Calculated properties

We ran r2SCAN ΔSCF on r2SCAN+rVV10 geometries on a C atom (bonded to 3 H and C; C-C 1.50 Å) of intact adsorbed acetylacetone (enol) on aminated m-HfO$_{2}$(001) with 3.8 bridging NH$_{2}$/nm² and 3.8 bridging OH/nm² (0.95 nm⁻² coverage) (remark: its lab check passed, but had no case like this; the surface is metastable, as it has a lower form; at best metastable, as a reacted form is lower) and found that its core-level C 1s binding energy (from the vacuum level of the adsorbate-free surface, calibrated to one measured line) is 290.27 eV. When an In atom (bonded to 5 O at 2.04 to 2.33 Å) in amorphous In-Zn-O with In:Zn = 2:1 (pristine structure from quench run 3) is calculated with r²SCAN (remark: such values missed their lab check, which had only other elements; a learned potential made the glass), the quadrupole coupling C_Q of ¹¹⁵In is -240 MHz and the field-gradient asymmetry η is 0.20. We ran HSE06 on r2SCAN geometries on an In atom (with a share of the trapped electrons; neighbours O at 2.20, 2.31, 2.38 and 2.39 Å; nearest metal Zn at 2.74 Å; 3.99 Å from the defect) at interstitial H (charge -1; as a hydroxyl; nearest metals Zn at 2.5 Å, Ga at 2.5 Å, Ga at 2.6 Å, Zn at 2.9 Å and Ga at 3.1 Å) in amorphous indium gallium zinc oxide with an atomic ratio of In:Ga:Zn = 1:2:1 (remark: such values missed their lab check, which had only other elements; a learned potential made the glass; it may ionize in a larger cell; metals trap two of the electrons, and in HSE06 such forms are almost never as stable as charge +1; includes a lasting rearrangement of the glass; the sign means little, as η is near 1) and found that its quadrupole coupling C_Q of ¹¹⁵In is -217 MHz and its field-gradient asymmetry η is 0.97. We ran DD-r2SCAN on arsenic replacing aluminum in alpha-aluminum oxide (net magnetization 1 μB (q = +1), 0 μB (q = 0)) (remark: one charge is never the lowest (negative U); such barriers missed their lab check, and real ones can be far lower) and found that its Marcus capture barrier (electron capture at charge +1) is 2.41 eV, its classical capture barrier from the configuration-coordinate curves (hole capture at charge 0) is 2.17 eV and its Marcus capture barrier (hole capture at charge 0) is 1.33 eV. We ran r²SCAN on cobalt replacing hafnium in zircon-type hafnium orthosilicate (net magnetization 5 μB (q = 0), 4 μB (q = -1)) (remark: this method missed its lab check) and found that its transition level above valence band (0/-1) is 0.67 eV and its transition level below conduction band (0/-1) is 5.32 eV. We ran r2SCAN on HSE06 geometries on indium replacing gallium adjacent to iron replacing gallium in alpha-gallium(III) nitride (charge +1, spin 2, about Cs symmetry, nucleus: In with 4 N at 2.09 to 2.16 Å, part of the defect, 3.2 Å from the atom with the most spin) (remark: the isotropic part lacks core polarization) and found that its isotropic ¹¹⁵In hyperfine coupling a is 22.6 MHz and its axial ¹¹⁵In hyperfine coupling b (A∥ = a + 2b) is 0.39 MHz. When the first transition state in the aqueous cleavage of the Si-Si bond of Si(OH)3-SiH2SiH3 (a cluster model of silicon) by water (3 further explicit waters, in pure water, associative path; at this point: Si-O forms) is calculated with B3LYP-D4/C-PCM, the Si-Si distance (bond to the leaving group) is 2.336 Å, the magnitude of the imaginary frequency is 99 cm-1, the Si-O distance (forming bond) is 2.289 Å and the angle between the forming bond and the bond to the leaving group is 84 degrees. We ran r²SCAN on scandium mononitride in Fm$\bar{3}$m (under uniaxial tension along [111], all other stress components relaxed) (remark: past the first instability in r2SCAN) and found that its strain energy (at 25% tensile strain) is 802.4 meV/atom, its strain energy (at 27.5% tensile strain) is 947.7 meV/atom, its strain energy (at 30% tensile strain) is 1099.7 meV/atom, its strain energy (at 32.5% tensile strain) is 1257.0 meV/atom, its strain energy (at 35% tensile strain) is 1417.5 meV/atom and its strain energy (at 37.5% tensile strain) is 1579.9 meV/atom. When aluminum replacing carbon in 4H-silicon carbide (4H, Al on the C(h) site, relaxed off-center into an interstitial–vacancy-like configuration, q = +4, 1 unpaired electron) is calculated with r²SCAN (remark: rough, as its electronic state depends on the k-points), the distance from Al to C (the 3 nearest C among the neighbors of Al and of its starting site) is 2.00 Å, the stretching force constant between Al and C (the 3 nearest C among the neighbors of Al and of its starting site) is 7.5 eV/Å², the distance from Al to Si (the 2 nearest Si among the neighbors of Al and of its starting site) is 2.30 Å, the stretching force constant between Al and Si (the 2 nearest Si among the neighbors of Al and of its starting site) is 9.9 eV/Å², the distance from Al to Si (the 3rd nearest Si among the neighbors of Al and of its starting site) is 2.36 Å and the stretching force constant between Al and Si (the 3rd nearest Si among the neighbors of Al and of its starting site) is 8.1 eV/Å². We ran r²SCAN on an O atom (bonded to 1 In and 2 Ga at 1.85 to 2.14 Å) in amorphous indium gallium zinc oxide with an atomic ratio of In:Ga:Zn = 2:3:1 (pristine structure from quench run 5) (remark: such values missed their lab check; a learned potential made the glass) and found that its quadrupole coupling C_Q of ¹⁷O is 4.37 MHz and its field-gradient asymmetry η is 0.77. We ran HSE on an O vacancy near the interface of SiO2 on the polar faces of Al0.25Ga0.75N (4.7 Å into the amorphous SiO2 from interface 2, the N face, (000-1), of Al0.25Ga0.75N against SiO2, at a site bonded to 2 Si, Fermi level at the VBM of Al0.25Ga0.75N, against O2 molecules) (remark: one site in one model; not checked against measurements) and found that its formation energy (charge 0) is 5.25 eV. When C on O's site with added H near the interface of amorphous HfO2 on amorphous In3GaZn2O8 (6.4 Å into the amorphous In3GaZn2O8 from interface 2) is calculated with HISS (remark: one site in one model; includes a wider rearrangement of the stack; the passivant doesn't stay bonded at the defect; not checked against measurements), the binding energy (positive if bound) relative to a free H atom (charge +6 before and after) is 1.78 eV, the binding energy (positive if bound) relative to a free H atom (charge +5 before and after) is 5.01 eV, the binding energy (positive if bound) relative to a free H atom (Fermi level at the VBM of amorphous In3GaZn2O8) is 6.20 eV, the binding energy (positive if bound) relative to a free H atom (Fermi level at mid-gap of amorphous In3GaZn2O8) is 4.61 eV and the binding energy (positive if bound) relative to a free H atom (Fermi level at the CBM of amorphous In3GaZn2O8) is 2.51 eV. When the gas-phase ligand exchange WH2(O)F2 + SiH4 → WH3(O)F + SiH3F is calculated with transition-state theory with Eckart tunneling on ωB97M-V//ωB97X-D3(BJ) (ωB97X-V for some structures) (remark: not checked against measurements), the log10 of the reaction probability per collision (100 °C, high-pressure limit) is -10.1, the log10 of the reaction probability per collision (200 °C, high-pressure limit) is -8.9, the log10 of the reaction probability per collision (300 °C, high-pressure limit) is -8.0 and the log10 of the reaction probability per collision (400 °C, high-pressure limit) is -7.5. When the aqueous-phase conversion of [Pb(C$_{6}$H$_{5}$O$_{2}$)(H$_{2}$O)$_{2}$]⁺ to [Pb(C$_{6}$H$_{4}$O$_{2}$)(H$_{2}$O)$_{2}$] with release of H⁺ (ligand, in any protonation state: catecholate) is calculated with LC-ωPBE-D3(BJ)/SMD//B3LYP-D4 with no outer waters and a literature proton hydration energy (remark: the same calculation in ωB97M-V/SMD missed its lab check; the method's mean absolute error on like measurements is 4.1 log units), the pKa at 25 °C is 5.6. When the reaction Ga(CH3)3(g) → Ga(CH3)2* + CH3* (dissociative adsorption; Ga(CH3)2 goes to the N atom and CH3 to the Ga atom) at two bonded surface atoms (bare Ga and bare N) on clean In$_{0.25}$Ga$_{0.75}$N(10$\bar{1}$0) surface (1.39 nm² simulation cell) is calculated with ωB97M-V//r2SCAN+rVV10 (remark: r2SCAN+rVV10 missed its lab check on barriers; a barrierless path may exist; one random arrangement of the alloy; the saddle may be that of another motion), the activation barrier (from the adsorbed state) is 0.06 eV, the transition-state energy (relative to the separated reactants) is -1.82 eV and the reverse barrier is 0.81 eV. When gaseous YCl3(thf) (name: trichloro(tetrahydrofuran)yttrium) is calculated with G0W0@ωB97X-D3(BJ)//ωB97X-D3(BJ) (remark: not checked against measurements), the binding energy of occupied level 13 (counted from the highest, with levels of like energy grouped) is 18.5 eV, the binding energy of occupied level 14 (counted from the highest, with levels of like energy grouped) is 18.6 eV, the binding energy of occupied level 15 (counted from the highest, with levels of like energy grouped) is 21.2 eV, the binding energy of occupied level 16 (counted from the highest, with levels of like energy grouped) is 21.3 eV, the binding energy of occupied level 17 (counted from the highest, with levels of like energy grouped) is 23.4 eV and the binding energy of occupied level 18 (counted from the highest, with levels of like energy grouped) is 25.4 eV. When an ordered monolayer of the amine C4H11N (R-NH2 → RNH2*, R = butyl) on unmodified silver (111) (4.63 molecules/nm², 1 per cell) is calculated with BEEF-vdW on rev-vdW-DF2 geometries (remark: this kind of calculation missed its lab check; such changes were mostly too negative), the change in work function on coating is -2.25 eV. We ran r2SCAN on HSE06 geometries on titanium replacing magnesium adjacent to aluminum replacing magnesium in rock salt magnesia (charge +1, spin 1, about C2v symmetry, nucleus: O with 1 Al at 1.96 Å, 4 Mg at 2.08 to 2.30 Å and 1 Ti at 2.16 Å, 2.16 Å from the atom with the most spin, mean of 2 alike) (remark: in a test radical the isotropic part was over 25% off the all-electron value) and found that its isotropic ¹⁷O hyperfine coupling a is -1.32 MHz and its axial ¹⁷O hyperfine coupling b (A∥ = a + 2b) is 0.98 MHz. We ran r2SCAN+rVV10 on rescaled PBEsol geometries on the solute Mo on the (110) surface of W in Im-3m (unreconstructed, with the step along [1-11], on the vicinal (5 4 -1) surface with terraces 11.6 Å wide, one Mo per 8.2 Å of step) (remark: this method missed its lab check) and found that its binding energy to the step (from its best terrace site to its best step site, positive if it gathers at steps) is 0.17 eV, its change in the step energy per length (on moving the Mo from the terrace to the step) is -20 meV/Å, its log10 of the ratio of its best step site's occupancy to its best terrace site's (dilute Boltzmann estimate at 25 °C) is 2.8, its log10 of the ratio of its best step site's occupancy to its best terrace site's (dilute Boltzmann estimate at 200 °C) is 1.8 and its log10 of the ratio of its best step site's occupancy to its best terrace site's (dilute Boltzmann estimate at 400 °C) is 1.2. We ran r2SCAN+rVV10 on the etch step (*NH)2(*O)SiF + HF(g) + NH3(g) → (*NH)2SiF2 + *OH + NH3(g) (HF breaking the Si-O back bond, with NH3 as the proton's relay; NH in place of two of the site's O neighbours) on α-cristobalite SiO2(101) with 4.9 single silanols per nm² (1.63 nm² cell) (remark: the saddle covers only a later part of the step) and found that its zero-point correction to the transition-state energy (relative to the separated reactants) is 0.25 eV. When the reaction Mo(CH3C(CH2)(CH3)N)((CH3)3CN)(N(CH3)2)2* → Mo((CH3)3CN)(N(CH3)2)2* + CH3C(CH2)(CH3)N* on Si-terminated Mo5Si3(110) is calculated with optB88-vdW//rev-vdW-DF2 (remark: the same calculation in rev-vdW-DF2 missed its lab check), the activation barrier from the adsorbed reactant is 0.99 eV. When the gas-phase abstraction Ru(cod)(CO)3 + CH3 → Ru(cyclo[CH2CH2CHCHCH2CHCHCH])(CO)3 + CH4 (cod: 1,5-cyclooctadiene) is calculated with ωB97X-D3(BJ), the C-H distance (reacting bond in the first reactant) is 1.10 Å, the C-H Mayer bond order (reacting bond in the first reactant) is 0.94, the Hirshfeld charge on the Ru in the first reactant is 0.27 e and the Hirshfeld charge on the C at the reaction site in the first reactant is -0.07 e. When the hydrogen interstitial in nickel disilicide in Fm$\bar{3}$m (a further low-energy defect structure, 1 Ni adjacent to the H atom, which lies 1.57 Å from the closest ideal Ni site) is calculated with RPBE on rescaled r2SCAN geometries (remark: not checked against measurements), the relative energy (above r2SCAN's most stable site, which has H next to 8 Si and 6 Ni; without zero-point energy) is 0.07 eV. We ran GGA-PBEsol on NbC in Fm-3m (in tension along [111], other stresses relaxed) (remark: past the first instability in r2SCAN) and found that its true tensile stress (at 27.5% tensile strain) is 76.5 GPa, its true tensile stress (at 30% tensile strain) is 77.9 GPa, its true tensile stress (at 32.5% tensile strain) is 78.5 GPa, its true tensile stress (at 35% tensile strain) is 78.6 GPa, its true tensile stress (at 37.5% tensile strain) is 77.6 GPa and its true tensile stress (at 40% tensile strain) is 75.0 GPa.